Simulation summary

Formula & Case & Functional & Remark & Result \\
\hline
the reaction MoOCl4* → MoCl4* + O* on Mo(110) precovered with 14.3 Al per nm² & 1.12 nm² cell & harmonic transition-state theory on RPBE//rev-vdW-DF2 & the saddle has no imaginary mode on a rigid slab; may be too fast, as any rise to the separated fragments isn't counted & log10 of the fraction of gas-phase collisions with the surface that lead to reaction at 300 °C 0.0 \\
reaction Ti(CH3)2Cp2* → Ti(CH2)(CH3)Cp2* + H* on Si-terminated C54-TiSi2(111) precovered with 13.2 H per nm² & A = 1.82 nm² & harmonic transition-state theory on rev-vdW-DF2 & this method missed its lab check on clean surfaces' barriers; the layer has a lower arrangement that the search missed; the barrier may be too high, as the path starts above the reactants' lowest state; the surface itself rearranges; counts from the reactant's rearranged layer; the top may be too high, as its layer is in a higher form than the reactant's; the search may have missed a lower arrangement of the layer; may include a further rebuilding of the surface; only an estimate, as no saddle converged; may be too fast, as any rise to the separated fragments isn't counted & log10(s$_{r}$) at 300 °C, with s$_{r}$ the reactive sticking coefficient without blocking by the layer -16.6 \\
the reaction CH3CH2I* → C2H5* + I* on Rh(111) precovered with 2.5 Me-amd per nm² & 1.57 nm² cell, Me-amd: N,N'-dimethylacetamidinate & harmonic transition-state theory on RPBE//rev-vdW-DF2 & any barrier to entering the layer is left out & log10(s$_{r}$) at 300 °C, with s$_{r}$ the reactive sticking coefficient without blocking by the layer -15.5 \\
the reaction (CH3)2NNH2* → CH3N(CH2)NH2* + H* on Ru(0001) precovered with 1.3 hfac per nm² & 1.59 nm² cell, hfac: hexafluoroacetylacetonate & harmonic transition-state theory on RPBE//rev-vdW-DF2 & any barrier to entering the layer is left out; may be too fast, as any rise to the separated fragments isn't counted & log10(s$_{r}$) at 300 °C, with s$_{r}$ the reactive sticking coefficient without blocking by the layer -3.2 \\
conversion of Ir(acac)(CO)$_{2}$* to co-adsorbed Ir(acac)(CO)* and CO* on Ir(211) covered beforehand with 7.7 NH per nm² & 1.82 nm² cell, acac: acetylacetonate & harmonic transition-state theory on rev-vdW-DF2 & this method missed its lab check on clean surfaces' barriers; the barrier may be far too high, as the path may not begin at the reactant's lowest pose; the surface itself rearranges; the layer rearranges into a higher form than its reference, and a lower one may exist; may be too fast, as any rise to the separated fragments isn't counted & log10(s$_{r}$) at 300 °C, with s$_{r}$ the reactive sticking coefficient without blocking by the layer 0.0 \\
the reaction CuCl* → Cu* + Cl* on Al-terminated θ-CuAl2(001) precovered with 6.2 C2H5 per nm² & 1.46 nm² cell & harmonic transition-state theory on RPBE//rev-vdW-DF2 & the layer has a lower arrangement that the search missed; the surface itself rearranges; any barrier to entering the layer is left out & log10(s$_{r}$) at 300 °C, with s$_{r}$ the reactive sticking coefficient without blocking by the layer 0.0 \\
reaction SiH3CH3* → CH3* + SiH3* on Si-terminated MnP-type RhSi(011) (axes b < a < c) precovered with 10.1 F per nm² & A = 1.58 nm² & harmonic transition-state theory on optB88-vdW//rev-vdW-DF2 & the same calculation in rev-vdW-DF2 missed its lab check on clean surfaces' barriers; the layer has a lower arrangement that the search missed; the saddle has no imaginary mode on a rigid slab; the surface itself rearranges; counts from the reactant's rearranged layer; the top may be too high, as its layer is in a higher form than the reactant's; may include a further rebuilding of the surface & log10(s$_{r}$) at 300 °C, with s$_{r}$ the reactive sticking coefficient without blocking by the layer -13.2 \\
reaction SiH3N(CH3)2* → N(CH3)2* + SiH3* on Ru/Si-terminated CsCl-type RuSi(110) precovered with 2.1 tmm per nm² & 0.97 nm² cell, tmm: trimethylenemethane & harmonic transition-state theory on optB88-vdW//rev-vdW-DF2 & the same calculation in rev-vdW-DF2 missed its lab check on clean surfaces' barriers; the layer rearranges into a higher form than its reference, and a lower one may exist; only an estimate, as no saddle converged; may be too fast, as any rise to the separated fragments isn't counted & log10(s$_{r}$) at 300 °C, with s$_{r}$ the reactive sticking coefficient without blocking by the layer -5.2 \\
dissociation of adsorbed Si$_{2}$Cl$_{6}$ into 2 SiCl$_{3}$* on Si-terminated NbSi$_{2}$(10$\bar{1}$2) precovered with 6.5 CH$_{3}$ nm⁻² & A = 1.53 nm² & harmonic transition-state theory on r2SCAN+rVV10//rev-vdW-DF2 & the same calculation in rev-vdW-DF2 missed its lab check on clean surfaces' barriers; the surface itself rearranges; the layer rearranges into a higher form than its reference, and a lower one may exist; may include a further rebuilding of the surface; any barrier to entering the layer is left out; may be too fast, as any rise to the separated fragments isn't counted; further bonds break past the saddle & log10(s$_{r}$) at 300 °C, with s$_{r}$ the reactive sticking coefficient without blocking by the layer -19.4 \\
the reaction ScCp3* → ScCp2* + (Cp)* on Al/Sc-terminated Al3Sc(111) precovered with 2.5 (Cp) per nm² & 2.03 nm² cell & harmonic transition-state theory on r2SCAN+rVV10//rev-vdW-DF2 & the same calculation in rev-vdW-DF2 missed its lab check on clean surfaces' barriers; any barrier to entering the layer is left out; only an estimate, as no saddle converged; may be too fast, as any rise to the separated fragments isn't counted & log10(s$_{r}$) at 300 °C, with s$_{r}$ the reactive sticking coefficient without blocking by the layer -4.4 \\
the reaction AlI3* → AlI2* + I* on Al-terminated Al3Ti(110) precovered with 3.6 CH3CH(CH3)O per nm² & 1.4 nm² cell & harmonic transition-state theory on RPBE//rev-vdW-DF2 & the saddle has no imaginary mode on a rigid slab; the layer rearranges into a higher form than its reference, and a lower one may exist; any barrier to entering the layer is left out; may be too fast, as any rise to the separated fragments isn't counted & log10(s$_{r}$) at 300 °C, with s$_{r}$ the reactive sticking coefficient without blocking by the layer -21.0 \\
reaction Ni(iPr-amd)2* → Ni(iPr-amd)* + iPr-amd* on Ni/Si-terminated NiSi(111) precovered with 1.3 N(CH3)2 per nm² & 1.54 nm² cell, iPr-amd: N,N'-diisopropylacetamidinate & harmonic transition-state theory on RPBE//rev-vdW-DF2 & the surface itself rearranges; the layer rearranges into a higher form than its reference, and a lower one may exist; DFT didn't follow the whole path; may be too fast, as any rise to the separated fragments isn't counted & log10(s$_{r}$) at 300 °C, with s$_{r}$ the reactive sticking coefficient without blocking by the layer -27.7 \\